r2SCAN-D4/SMD//B3LYP-D4 run on the aqueous cleavage of the Si-O bond of Si(OH)3-OSiH3 (a cluster model of SiO2) by H2SO4, 3 further explicit waters, etchant at 1 mol/L, its parts already together, associative path (remark: this method missed its lab check; in ωB97M-V/SMD it lies below a neighboring minimum, so is no barrier from that side) finished: ΔG_TS1 vs. isolated reactants (Si–O bond making plus 2 H transfers, T = 25 °C) = 53.1 kJ/mol
PBEsol on rescaled r2SCAN geometries run on palladium [Fm-3m], point defect H_{i}, another low site, H next to 6 Pd, 1.96 Å from the nearest ideal Pd site (remark: not checked against measurements; run without spin, though r2SCAN would give the crystal moments) finished: energy above the r2SCAN ground-state configuration (H coordinated by 4 Pd, ZPE not included) = -0.17 eV
r2SCAN+rVV10 run on amorphous Si3N4 with 4.3 NH2 and 4.3 NH per nm², reaction N-H* + SiH2I2 → N-SiH2I* + HI, 1.16 nm² cell (remark: not checked against measurements; its edge-sharing tetrahedra may be unusually reactive; one patch of a glass that a learned potential made; the slab has a lower form) finished: ΔE_rxn (separated reactants → separated products) = -0.27 eV
r2SCAN+rVV10 run on clean Mo(110), reaction Mo(CO)6 → Mo(CO)5* + CO* at a full inhibitor layer of 1,3-dimethylimidazol-2-ylidene (bound by IMe → C5H7N2* + ½ H2; 2.6 per nm²), 1.54 nm² cell (remark: an unconfirmed saddle; the inhibitors move aside, over an unknown barrier) finished: Bader charge on the reacting C atom in the transition state = 0.20 e
r2SCAN+rVV10 run on tetragonal Hf0.5Zr0.5O2 (P42/nmc), clamped to the polar phase's (001) plane at -2% biaxial strain, in its own lowest orientation, one quasi-random Hf16Zr16O64 cell finished: average Bader charge of Hf = 2.74 e, average Bader charge of Zr = 2.69 e, average Bader charge of O = -1.36 e
PBE0-D3(BJ)//ωB97X-D3(BJ) run on gas-phase dissociative electron attachment e⁻ + Ga(allyl)2 → Ga(allyl) + allyl⁻ (remark: not checked against measurements) finished: 0 K thermochemical limit for the reaction = 0.19 eV
DFT-PBEsol run on CuAu-I ordered InGaAs2 [P-4m2], Hf_{i} diffusion, an ordered alloy, path: the lowest for long-range travel within one plane, charge +2 (remark: a rival form or path lies close; not checked against measurements) finished: migration volume ΔVm = ∂Em/∂P = -11.8 Å^3, strain derivative of the migration barrier for biaxial strain in the (001) plane (tensile positive) = 64 meV/%, minimum strain derivative of the migration barrier over orientations, for tensile strain under uniaxial stress along [100] of the tetragonal cell = 28 meV/%, upper limit over orientations of the change in hopping barrier per unit tensile strain, uniaxially stressed along [100] of the tetragonal cell = 31 meV/%
ωB97M-V//ωB97X-D3(BJ) run on gaseous PhCF3, name: trifluoromethylbenzene finished: C 2p character of the vertically ionized orbital = 98 %, root-mean-square radius of the orbital emptied on vertical ionisation = 1.8 Å
r2SCAN+rVV10//rev-vdW-DF2 run on SiH transfer from adsorbed cyclo[CH(SiH)CHCHCHCH] to the Si-terminated IrSi(011) surface (indexed with b < a < c) to leave adsorbed Cp (remark: the same calculation in rev-vdW-DF2 missed its lab check; the saddle has no imaginary mode on a rigid slab) finished: ETS − EIS, with the adsorbed reactant as initial state = 0.45 eV
rev-vdW-DF2 on r2SCAN+rVV10 geometries run on a-BN with sp² hybridization, reaction B-N + H2 → B-H + H-N of one molecule with one B-N bond, mean over 3 typical bonds (remark: the same calculation in r2SCAN+rVV10 missed its lab check on reaction energies; the glass is a bond-switching model; at some sites the attacked bond doesn't fully break) finished: ΔEr with respect to the isolated gas molecule and the empty glass host (exothermic if < 0) = 0.49 eV
rev-vdW-DF2//r2SCAN+rVV10 run on InF3(01-12), reaction In* + 3 F* + CH4(g) → In vacancy + InF2(CH3)(g) + HF(g) at a top In atom (originally bonded to 6 F), 1.17 nm² cell (remark: r2SCAN+rVV10 missed its lab check on which materials etch) finished: ΔE_rxn per atom removed (overall reaction) = 4.63 eV
PBEsol + Boltzmann transport run on AlB2-type vanadium diboride [P6/mmm] (remark: the same calculation in r2SCAN missed its lab check) finished: electron mean free path λ along a at 295 K, from the ρλ product and the phonon-limited resistivity = 9.48 nm, electron mean free path λ along c at 295 K, from the ρλ product and the phonon-limited resistivity = 10.4 nm, a-axis electron mean free path at 295 K (current-weighted average) = 10.1 nm, current-weighted average electronic mean free path in the c direction at 295 K = 11.0 nm